Computed values

Calculations on a neutral Hf-on-Te antisite (next to 3 Hf) in HfPtTe4 [P-3m1] (24-atom cell, from the pure elements) with r2SCAN+rVV10 yield a formation energy E_f of 4.21 eV.
Calculations on NbVMoAl [Ama2] with HSE yield a DOS near EF (about ±0.4 eV) of 0.787 states/eV per atom.
Calculations on a nickel dopant on a copper site in Ti3Cu2O [P4132] (1 in 8) with PBEsol+DMFT yield a largest persistent d-electron local moment in the paramagnet of 0.279 Bohr magnetons and an instantaneous d-shell moment (maximum over sites) of 1.644 Bohr magnetons.
With mBEEF, we obtain for ordered Sn0.75Ge0.25Te [Amm2] (remark: doubtful: it includes the strain energy of another functional's geometry) a GeTe–SnTe mixing energy (I4/mmm endmembers as reference) of 13.91 meV atom⁻¹.
With r2SCAN+D3(BJ)-ATM, we obtain for a (010)-oriented surface of ordered InP0.5As0.5 [Cm] (8.5 Å film) an E_vac − E_CBM of 3.91 eV.
Calculations on a (10-10) film of MgSc2B6 (about 14 Å thick ({11-20} on the underlying hexagonal axes), with Zr for the outermost Sc) with optB88-vdW yield an E_vac − EF of 4.12 eV.
With r²SCAN, we obtain for a ruthenium dopant on a scandium site (site 2 of 2) in scandium sesquisulfide (Sc2S3) [Fddd] (1 in 16) a substitutional energy of 5.67 eV.
With MS0, we obtain for a hafnium dopant on a tantalum site in TaRhAl2 [P4/mmm] (1 in 8) (remark: doubtful: it includes the strain energy of another functional's geometry) a substitutional energy of -0.42 eV.
With HSE, we obtain for a neutral interstitial hydrogen atom in VPt4Ni3 [I4/mmm] (32-atom cell, from the pure elements) (remark: doubtful: it includes the strain energy of another functional's geometry) a formation energy E_f of 0.40 eV.
With HSE, we obtain for a (010)-oriented surface of Ca2Cu2Sn [C2/c] (11.2 Å film) a DOS near EF (about ±0.4 eV) of 0.306 states/eV per atom.
With GGA-PBEsol, we obtain for a zinc dopant on an aluminum site (site 3 of 4) in TiCo2Ni3Al4 [P4mm] (1 in 16) a DOS near EF (about ±0.4 eV) of 0.669 states/eV per atom.
With r2SCAN+D4, we obtain for a neutral aluminum-on-antimony antisite in In3AlP3Sb [Pm] (32-atom cell, from the pure elements) a formation energy E_f of 1.75 eV.
With PET-MAD-S 1.6 (machine-learned potential), we obtain for a neutral Cu vacancy in Ti2MnPt2CuAl2 [P-4m2] (32-atom cell, from the pure elements) a formation energy E_f of -0.06 eV.
Calculations on a manganese dopant on a scandium site in hexagonal delafossite ScCuO2 (1 in 8) with r²SCAN yield a length of lattice vector a of 3.201 Å, a c of 11.40 Å, a mean dopant–neighbour distance over the 6 closest atoms of 2.071 Å and a relative change in volume per atom of -1.376 %.
With r2SCAN+SOC, we obtain for the neutral bismuth vacancy in Cu3BiO4 [Pm-3n] (32-atom cell) a DOS near EF (about ±0.4 eV) of 0.505 states/eV per atom.
Calculations on S substituting for O (site 6 of 6) in Pb3Ti2SnO9 [Pmm2] (1 in 18) with EV93 yield a calculated largest energy gap near the Fermi level of 1.653 eV and a calculated occupied-unoccupied gap of 1.653 eV.